PBEsol gives Sn2HfNbO6 in P4/mmm a lowest Γ-point phonon frequency excluding acoustic modes (imaginary reported as negative) of -131.6 1/cm.
LDA gives GeSiO₄ in Pc, No. 7 a lattice parameter a of 4.975 Å, a b lattice parameter of 5.034 Å, a cell parameter along the c axis of 8.528 Å, a ρ_calc of 3.151 g/cm^3, an avg. NN distance rNN of 1.640 Å and a conventional-cell β of 125.6 °.